Computed values

corundum (aluminum(III) oxide), substitutional N impurity at the O site neighboring a substitutional Zn impurity at the Al site (N_O–Zn_Al), charge -1, spin 1/2, about C1 symmetry, nucleus: N with 3 Al at 1.86 to 1.94 Å and 1 Zn at 2.20 Å, part of the defect and with the most spin | HSE06 hybrid DFT | atomic p spin population ρ_p (PAW sphere): 0.513 electrons
beta-Ga2O3 in C2/m, Al on Ga's site next to Zn on Ga's site, charge +1, spin 1, on the Ga site with 4 O at a mean 1.84 Å and the Ga site with 6 O at a mean 2.00 Å, about C1 symmetry, nucleus: O with 3 Ga at 1.86 to 2.01 Å, 2.41 Å from the atom with the most spin | HSE06 hybrid DFT | atomic p spin population ρ_p (PAW sphere): 0.187 electrons
A-type lanthanum sesquioxide, substitutional Co impurity at the La site (Co_La), charge +2, spin 3, about Cs symmetry, nucleus: O with 1 Co at 1.84 Å and 3 La at 2.40 Å, 1.84 Å from the atom with the most spin | HSE06 hybrid DFT (remark: a lower, rearranged state exists) | atomic p spin population ρ_p (PAW sphere): 0.292 electrons
m-HfO2, Tc on Hf's site, charge +1, spin 1, about C1 symmetry, nucleus: O with 1 Tc at 1.93 Å and 2 Hf at 2.14 to 2.20 Å, 1.93 Å from the atom with the most spin | HSE06 hybrid DFT | atomic p spin population ρ_p (PAW sphere): 0.051 electrons